Q: What does r²SCAN give for a (110)-oriented Ag2CdTh surface (Fm-3m)?
A: The surface energy γ is 1.17 J m-2.

Task: estimate the r²SCAN result for a (221)-oriented N3O2Zr8 surface (C2/m).
Answer: surface energy γ 1.68 J m-2

Q: What does r2SCAN+rVV10 give for a (0001)-oriented InKSb surface (P6_3/mmc)?
A: The surface energy γ is 0.10 J m-2.

Task: estimate the r²SCAN result for a (0001)-oriented C2HfNb2 surface (R-3m).
Answer: surface energy γ 2.65 J m-2

Task: estimate the r²SCAN result for a (0001)-oriented BiLuO2 surface (R-3m).
Answer: surface energy γ 0.70 J m-2

Q: What does r²SCAN give for a (112)-oriented Ba8MgO48Sr7Ti16 surface (I4/mmm)?
A: The surface energy γ is 1.25 J m-2.

Q: What does r2SCAN+rVV10 give for a (0001)-oriented ScZr3 surface (P6_3/mmc)?
A: The surface energy γ is 1.84 J m-2.

Q: What does r²SCAN give for a (100)-oriented rock salt HoTe surface?
A: The surface energy γ is 0.30 J m-2.

Q: What does r2SCAN+rVV10 give for a (30-1)-oriented Bi2O10Se3 surface (C2/c)?
A: The surface energy γ is 0.49 J m-2.

Q: What does r²SCAN give for a (100)-oriented AgCa2Ga7 surface (P-4m2)?
A: The surface energy γ is 0.89 J m-2.

Task: estimate the r²SCAN result for a (10-10)-oriented BHf2Pb surface (P6_3/mmc).
Answer: surface energy γ 1.76 J m-2

Q: What does r²SCAN give for the (11-20) surface of IrO3 (R-3c)?
A: The surface energy γ is 0.95 J m-2.

Q: What does r²SCAN give for a (100)-oriented SiW surface (P2_13)?
A: The surface energy γ is 2.50 J m-2.

Q: What does r²SCAN give for a (10-1)-oriented HfNiPZr surface (P2_1/m) (spin polarisation off)?
A: The surface energy γ is 1.86 J m-2.

Task: estimate the r²SCAN result for a (103)-oriented BeP2 surface (I4_1/amd).
Answer: surface energy γ 1.05 J m-2

Q: What does r²SCAN give for the (01-15) surface of Cu3TeS3Cl (R3m) (remark: may be polar)?
A: The surface energy γ is 0.22 J m-2.

Q: What does r²SCAN give for a (0001)-oriented hcp Mg surface (P6_3/mmc)?
A: The surface energy γ is 0.61 J m-2.
When Mg (P63/mmc) is measured, the mean surface energy is 0.79 J/m².

Q: What does r²SCAN give for the (100) surface of LuCuO3 (Pnma)?
A: The surface energy γ is 1.21 J m-2.

Task: estimate the PBEsol result for the (10-11) surface of Ti4AlC3 (P63/mmc).
Answer: surface energy γ 2.45 J m-2

Task: estimate the r²SCAN result for a (401)-oriented Fe3Si2Zr surface (C2/m).
Answer: surface energy γ 2.00 J m-2

Task: estimate the r²SCAN result for a (11-1)-oriented La8O24Sc7Y surface (P-1).
Answer: surface energy γ 1.28 J m-2

Q: What does r²SCAN give for the (10-11) surface of SrIn2As2 (P63/mmc)?
A: The surface energy γ is 0.73 J m-2.

Task: estimate the PBEsol result for a (01-15)-oriented LiO6TaTe surface (R3).
Answer: surface energy γ 1.26 J m-2

Q: What does r2SCAN+rVV10 give for the (11-22) surface of Co2SbSe (P-6m2)?
A: The surface energy γ is 0.96 J m-2.